First-principles data

r2SCAN+U, with HSE06's ε∞ run on Ni₂Mn₃O₈ (#31) finished: static dielectric constant ε0 = 12.6
r2SCAN+U, with HSE06's ε∞ run on Cu₂CoSiO₅ (#12) finished: static dielectric constant ε0 = 7.8
DFT-HSE06 run on Ba₃Sr₄O₇ (#166) finished: static dielectric constant ε0 = 28.1
HSEsol run on Ba₂ZnO₂Cl₂ (#12) finished: static dielectric constant ε0 = 11.6
PBE0 run on BaLu2O4 (Pnma) finished: static dielectric constant ε0 = 17.2
DFT-HSE06 run on beta-ZrMo₂O₈ finished: static dielectric constant ε0 = 13.5
r2SCANh run on Cu₂CdSiTe₃S (#8) finished: static dielectric constant ε0 = 10.9
HSEsol run on sulvanite-type Cu₃NbSe₄ finished: static dielectric constant ε0 = 6.5
r2SCAN+rVV10 run on YAgTe₂ (#113) finished: static dielectric constant ε0 = 17.2
HSE06+D3 run on PbSnTeSe (#160) finished: static dielectric constant ε0 = 288.7
DFT-HSE06 run on SbO(PO₄) (#15) finished: static dielectric constant ε0 = 7.0
DFT-r2SCAN run on MgTe (#216) finished: static dielectric constant ε0 = 7.3; vs measured: MgTe (β, wurtzite, P63mc): static permittivity = 6.1
DFT-r2SCAN run on B3 BeTe finished: static dielectric constant ε0 = 8.2
DFT-r2SCAN run on Ga₃VO₇ (#160) finished: static dielectric constant ε0 = 9.9
r2SCAN+U, with HSE06's ε∞ run on Bi₁₇W₃O₃₄ (#1) finished: static dielectric constant ε0 = 27.6
r2SCANh run on chalcopyrite BeGeP₂ finished: static dielectric constant ε0 = 10.2
r2SCAN0 run on Ba₂Ge₃O₈ (#14) finished: static dielectric constant ε0 = 8.6
r2SCAN+U run on Na₃Co₂AlO₆ (#164) finished: static dielectric constant ε0 = 7.9
DFT-HSE06 run on Ca₄Nb₂O₉ (#14) finished: static dielectric constant ε0 = 36.8; vs measured: Ca4Nb2O9 (phase not stated): static permittivity = 28 (ceramic, at microwave frequency)
HSEsol run on PbLa2Br2 (P-3m1) finished: static dielectric constant ε0 = 22.7
DFT-HSE06 run on stannite Cu₂ZnGeS₄ (#121) finished: static dielectric constant ε0 = 8.9
DFT-r2SCAN run on Ca2PbO4 (Pbam) finished: static dielectric constant ε0 = 13.6
DFT-r2SCAN run on CuPt₂S₄ (#10) finished: static dielectric constant ε0 = 17.9
DFT-HSE06 run on Al2Te4O11 (Pc) finished: static dielectric constant ε0 = 9.9
DFT-r2SCAN run on Zn2GeSiAs4 (I-4) finished: static dielectric constant ε0 = 13.7
DFT-r2SCAN run on Pb₂Ti₃O₈ (#8) finished: static dielectric constant ε0 = 78.9
r2SCANh run on CuZn₂AlS₄ (#121) finished: static dielectric constant ε0 = 7.9
HSEsol run on Cd2SeS (P3m1) finished: static dielectric constant ε0 = 8.9
r2SCAN, with HSE06's ε∞ run on YZr₅O₁₂ (#1) finished: static dielectric constant ε0 = 25.0
DFT-r2SCAN run on La4Ti2SnO12 (R-3) finished: static dielectric constant ε0 = 39.4
r2SCAN0 run on Ba₂ErSbO₆ (#225) finished: static dielectric constant ε0 = 18.7
DFT-r2SCAN run on La₃Cu₃Bi₄ (#220) finished: static dielectric constant ε0 = 31.3